Calculated properties

clean Si(001)-2×1 whose outermost atomic layer is Ge, reaction Bi (second layer) + Ge (top layer) → Bi (top layer) + Ge (second layer) (direct exchange between the top two layers; the two bonded atoms swap places directly, with no adatom or vacancy to help), surface cell area 2.36 nm² | HSE06-D3(BJ)//r2SCAN+rVV10 (remark: not checked against measurements) | energy change of the reaction -1.08 eV
SiH3 adsorbed on the clean C54 TiSi2(001) surface, molecularly adsorbed at 0.64 per nm² | optB88-vdW (remark: the thin slab distorts; the surface is metastable, as it has a lower form) | length of the shortest adsorbate-to-surface H-Ti bond 1.87 angstrom
CH3CH2CHCH2(a) → CH3CHCHCH2(a) + H(a) on the Ir(111) facet | harmonic transition-state theory on rev-vdW-DF2 (remark: this method missed its lab check on barriers) | log10 of the forward rate coefficient in s⁻¹ at 200 °C 9.1 | log10 of the forward rate coefficient in s⁻¹ at 300 °C 9.8 | log10 of the forward rate coefficient in s⁻¹ at 400 °C 10.2 | log10 of the backward rate constant in site⁻¹ s⁻¹ at 300 °C and unit coverages 4.7 | log10 of the reaction probability per gas-surface collision at 300 °C 0.0
orthorhombic Li7Ge2 [Cmmm], r²SCAN geometry, c < a < b setting | r2SCAN + Boltzmann transport with a constant relaxation time (remark: this method missed its lab check on Hall coefficients for a constant mean free path; so anisotropic that a polycrystal's value can lie far from the mean) | ordinary low-field Hall coefficient RH for B ∥ a at 295 K (negative for electrons) -7.49 ×10⁻¹⁰ m³/C | ordinary Hall coefficient for B ∥ b and ωcτ ≪ 1 at 295 K (RH < 0 for electrons) 0.031 ×10⁻¹⁰ m³/C | ordinary Hall coefficient R0 in the low-field limit (T = 295 K, H ∥ c, negative for electrons) 0.763 ×10⁻¹⁰ m³/C | ordinary Hall coefficient R0 in the weak-field limit at 295 K, averaged over directions (negative for electron-like carriers) -2.23 ×10⁻¹⁰ m³/C
Pca2₁ Hf0.75Zr0.25O2 with an uncompensated oxygen-vacancy concentration of 1.56% of the O sublattice, fully relaxed (zero stress), one Hf24Zr8O63 SQS realization, single ferroelectric domain, Voigt axes 1 ∥ long lattice vector and 3 ∥ P counted from fluorite | hybrid DFT (HSE06) (remark: not checked against measurements) | piezoelectric stress coefficient e33 -1.45 C/m² | piezoelectric stress coefficient e31 -1.79 C/m² | piezoelectric stress coefficient e32 -1.47 C/m² | piezoelectric stress coefficient e15 -0.29 C/m² | piezoelectric stress coefficient e24 0.56 C/m²
gas-phase reaction InH2(NMe2) → InH + HNMe2 | transition-state theory on CCSD(T)//PBE0-D3(BJ) (remark: not checked against measurements) | log10 of the HPL rate constant k∞ in s⁻¹ at 200 °C -7.4 | log10 of the HPL rate constant k∞ in s⁻¹ at 300 °C -3.7 | log10 of the HPL rate constant k∞ in s⁻¹ at 400 °C -1.1
clean TiN(100) surface, ordered monolayer of the phosphonic acid C8H19O3P (R-PO(OH)2 → RPO3* + H2, R = octyl), surface density 4.48 molecules per nm², 2 in each cell | optB88-vdW on rev-vdW-DF2 geometries (remark: not checked against measurements) | ΔE_rxn per molecule (vs uncoated surface + gas, negative if favourable) -3.72 eV
SiO2 on the polar faces of GaN, Si atom (bonded to 3 O at 1.61 to 1.65 Å and 1 Si at 2.42 Å; 1.4 Å from the defect's centre; 5.1 Å into the amorphous SiO2 from the interface at the Ga face (0001) of GaN) at an O vacancy (charge 0; 4.4 Å into the amorphous SiO2 from the interface at the Ga face (0001) of GaN) in a stack | HSE06 ΔSCF (remark: atoms' shifts narrowly missed their lab check; one small model of the interface; the frozen core made Si's shifts 12% too large in test molecules) | ΔEB(Si 2p) referenced to the average line position inside the a-SiO2 layer without the defect -0.69 eV
gas-phase reaction e + W(C6H6)(CO)2 → CO⁺ + W(C6H6)(CO) + 2e | B2GP-PLYP-D3(BJ)//ωB97X-D3(BJ) (remark: not checked against measurements) | thermodynamic threshold (T = 0 K) 16.59 eV
gas-phase oxygen transfer Ir(acac)(CO) + N2O → IrO(acac)(CO) + N2, acac: acetylacetonate | ωB97X-D3(BJ) | entropy of activation at 298 K and 1 bar relative to the separated reactants on the triplet path -146.5 J/(mol K) | zero-point energy contribution to the activation enthalpy relative to the separated reactants on the triplet pathway -4.3 kJ/mol
4H-SiC with a nitrided SiO2 dielectric on its polar faces, Si atom (bonded to 4 C at 1.88 to 1.91 Å; 4.7 Å from the defect's centre; 6.4 Å into the 4H-SiC from the interface at the C face (000-1) of 4H-SiC) at interstitial H (charge +1; 4.5 Å into the 4H-SiC from the interface at the Si face (0001) of 4H-SiC) in a stack | HSE06 ΔSCF (remark: atoms' shifts narrowly missed their lab check; one small model of the interface; the frozen core made Si's shifts 12% too large in test molecules) | ΔBE(Si 2p) vs. the interior average of defect-free 4H-SiC 0.33 eV
wurtzite Al0.75Sc0.25N doped with 50% Ga on the cation sites, no applied stress, one SQS realization with cell contents Ga24Sc12Al12N48 | r2SCAN+rVV10 (remark: the same calculation in HSE06 missed its lab check) | theoretical electronic band gap (counting any defect levels) 3.3 eV
cubic InAu2Lu [Fm-3m], r2SCAN-relaxed structure | r2SCAN + spin-orbit coupling + Boltzmann transport with a constant relaxation time (remark: the same calculation in r2SCAN missed its lab check on Hall coefficients for a constant mean free path; the mean Hall coefficient's sign depends on the scattering that is assumed) | ordinary RH at 295 K (low-field limit, negative if electron-like) -0.989 ×10⁻¹⁰ m³/C
near-interface Ga vacancy with added H in an amorphous Al2O3/amorphous InGa3Zn2O8 stack, distance from interface 1 into the amorphous InGa3Zn2O8: 2.2 Å | TASK (remark: one site in one model; a metastable level in HSE06; the glass itself may hold the carrier; the defect moves or rebonds away from this site; the same calculation in HSE06 missed its lab check) | trap energy ET − EV for the -1/-2 transition, with respect to the a-InGa3Zn2O8 valence band 0.20 eV
gas-phase reaction TaH(OMe)4 → Ta(OMe)3 + MeOH | r2SCAN-D4//PBE0-D3(BJ) (remark: not checked against measurements) | molar enthalpy of reaction, Δ_rH_m, at 298 K 274.1 kJ/mol
reaction HF + Zr(OH)3(OHf(OH)3) → HfF(OH)3 + Zr(OH)4 in aqueous solution, 1 M undissociated species in pure water, implicit solvent only | LC-ωPBE-D3(BJ)/SMD//B3LYP-D4 (remark: checked against only a few measurements; the continuum hydrates HF too weakly) | ΔrG(25 °C) -54.0 kJ/mol
the reaction CCCC* → CCC* + C* on Al/Rh-terminated RhAl(110) | harmonic transition-state theory on optB88-vdW//rev-vdW-DF2 (remark: the same calculation in rev-vdW-DF2 missed its lab check on barriers) | log10 of the forward rate coefficient in s⁻¹ at 200 °C -10.9 | log10 of the forward rate coefficient in s⁻¹ at 300 °C -6.8 | log10 of the forward rate coefficient in s⁻¹ at 400 °C -3.9 | log10 of the backward rate constant in site⁻¹ s⁻¹ at 300 °C and unit coverages 4.7
InGaZnO4 quenched into the amorphous state at 3 K ps⁻¹, O atom (bonded to 1 In, 1 Ga and 1 Zn; 3.07 Å from the defect) at an O vacancy holding one H (charge +1; as H on metal; the missing O was bonded to 3 In; nearest metals In at 2.1 Å, In at 2.1 Å, In at 2.2 Å, Zn at 2.9 Å and Ga at 3.4 Å) | DFT (r2SCAN) (remark: such values missed their lab check; a learned potential made the glass) | ¹⁷O QCC (C_Q) 4.66 MHz | EFG tensor asymmetry 0.46
unsupported (101) nanosheet comprising 6 cationic layers of t-ZrO2 (P42/nmc), Miller indices referred to a 3.6 × 3.6 × 5.2 Å cell, clean surfaces, 2 Al substituting for Zr and 1 O vacancy per 45 Å² cell, dopants in the central layers | one-shot HSE06 on r2SCAN+rVV10 orbitals and geometries (remark: not checked against measurements; the doped film is only metastable) | Al solution energy referenced to α-Al2O3 and m-ZrO2 1.156 eV per Al
gas-phase dissociative electron attachment e⁻ + GaH(OMe)2 → Ga(OMe)2⁻ + H | B2GP-PLYP-D3(BJ)//ωB97X-D3(BJ) (remark: not checked against measurements) | thermodynamic threshold (T = 0 K) 1.19 eV
Y–Nb pair (neutral atoms, isolated), lowest-energy state found, with respect to the isolated atoms | scalar-relativistic Hartree-Fock (remark: not checked against measurements; the basis may hold a barely bound electron too tightly) | pair interaction energy at an interatomic distance of 0.35 Å 6602.8 eV
Ta solute at the Σ9(221)[1-10] STGB in bcc Mo, Γ = 1/0.89 atoms/nm² | DFT (r2SCAN) (remark: only its sign was checked against measurements) | change in Griffith work of interfacial separation per solute atom (Rice-Wang, negative if embrittling), solute at the energetically preferred site on either fracture surface 0.31 eV | W_sep(segregated) − W_sep(clean), solute at the lowest-energy site on either fracture surface 0.06 J m⁻²
perovskite SrTiO3 with 4 Ba for Sr in 8 formula units, one quasi-random cell, (001) film clamped to the lattice of SrMoO3, space group Cc | r2SCAN+rVV10 (remark: not checked against measurements; for one orientation of the dopants) | maximum O displacement from the ideal position 0.06 angstrom
wurtzite AlN doped with 33.3% Lu on the cation sites, (0001) film, εxx = εyy = -1%, single SQS cell (Al32Lu16N48) | r2SCAN+rVV10 (remark: not checked against measurements) | longitudinal bulk acoustic wave velocity along the c axis, open circuit 6.73 km/s